First-principles data

formula; symmetry; theory; result
Cu3SnO4; Pmm2; MACE-MPA-0 (machine-learned potential); average volume per atom 13.0 A^3/atom
AlSc4Mg3; P4/mmm; SevenNet-0 (machine-learned potential); formation enthalpy -0.16 eV per atom